DFT results

- Ag$_{2}$Sc$_{2}$Zn$_{15}$ (space group R$\bar{3}$m, #166): DFT-r2SCAN formation energy from the elements -0.20 eV atom⁻¹
- Al$_{2}$CS (space group P$\bar{4}$m2, #115): DFT-r2SCAN formation energy from the elements -0.68 eV atom⁻¹
- Ag$_{3}$AsSe$_{4}$ (space group I$\bar{4}$2m, #121): DFT-r2SCAN formation energy from the elements -0.10 eV atom⁻¹
- AlBCu$_{2}$Se$_{4}$ (space group I$\bar{4}$, #82): DFT-r2SCAN formation energy from the elements -0.46 eV atom⁻¹